DFT results

Rb2VF2Br4 (I4/mmm, no. 139) | DFT-PBEsol | volume 29 Å³ per atom
ScTe3 (Cmcm, no. 63), isolated sheet, 1 layer thick | r²SCAN+D3(BJ) | mean distance to the nearest neighbour 3.001 Å | height between the outermost atoms 8.670 Å | lattice constant a 4.246 Å
In3N2P (Cc), neutral N-on-P antisite, 36-atom cell | HISS | calculated widest gap near the Fermi level 0.543 eV | calculated gap between filled and empty levels 0.543 eV
MgCdZn2O4 (I-4, no. 82), As_O center, 1-in-16 replacement | DFT-HSE06 | calculated gap between filled and empty levels 0.000 eV
Y2CI2 (R-3m, no. 166), isolated sheet, 1 layer thick | DFT (LDA) | electron affinity 4.9 eV
V (vanadium) (Pm-3n, no. 223), (001) facet, 6.5 Å slab | DFT (LDA) (remark: doubtful: it includes the strain energy of another functional's geometry) | surface energy 2.9 J/m² [observed: V (bcc, Im-3m): mean surface energy = 2.5 J/m²]
Sr4SbAs (P4/mmm, no. 123), Ca_Sr center, 1-in-16 replacement | PET-OMAD-S (machine-learned potential) | substitution energy 0.0 eV
PdNiGe(10-10) (P-62m, no. 189), 10.8 Å slab | r²SCAN+rVV10 (remark: doubtful: it includes the strain energy of another functional's geometry) | surface energy 1.9 J/m²
Ga2GeSe (I-42d) | vdW-DF-cx | calculated band gap 0.3 eV
LaAgOSe(100) (P4/nmm, no. 129), 4.1 Å slab | DFT-HSE06 | ionization potential 5.0 eV
Pt2BiTe3 (P-3m1), Sb substituting for Bi, 1 in 6 | mBEEF | density of states within about 0.4 eV of the Fermi level 0.405 states/eV per atom
V11Ru (Immm, no. 71) | PET-MAD-S 1.6 (machine-learned potential) | volume 13 Å³ per atom